{"compound": "Co2Pt2NiAl5", "space_group": "Amm2, #38", "method": "DFT-PBEsol", "DOS within ~0.4 eV of EF [states/eV per atom]": 0.515, "spin polarization P close to the Fermi level [%]": 1.87, "maximum atom-resolved spin moment [μ_B]": 0.363}
{"compound": "Ge4SiC", "space_group": "I-4m2, #119", "system": "neutral C vacancy (V_C), 30-atom host supercell", "method": "DFT-r2SCAN", "mean radial shift ⟨Δr⟩ of the defect's first neighbours (negative if inward) [Å]": 0.009, "maximum host-atom displacement [Å]": 0.235}